r²SCAN run on Ta2FePdSn2 intermetallic [I-42d, tetragonal] finished: static εr = 32.7
r²SCAN and r²SCAN+rVV10 run on CuGa3As2Te2 [P-4m2, tetragonal] finished: static εr = 14.0
r²SCAN+U and HSE06 run on BiNiO3 [R3] finished: static εr = 19.1
r²SCAN+U and HSE06 run on Li3CrO4 (lithium chromium oxide) [P2_12_12_1, orthorhombic] finished: static εr = 7.3